Simulation summary

crystal  system  method  remark  result
gaseous Cr(CO)6  -  PBE0-D3(BJ)  -  Cr-C internuclear separation (center-ligand) 1.891 Å; q(Cr) of the central atom, IAO 0.31 e; QTAIM charge on the central Cr 1.17 e
gaseous Cr(CO)2⁻  quartet, anion of: dicarbonylchromium  ωB97X-D3(BJ)  a ground state's spin is unsure  distance between the central Cr atom and a coordinating C atom 1.993 Å; θ(C–Cr–C) 180 deg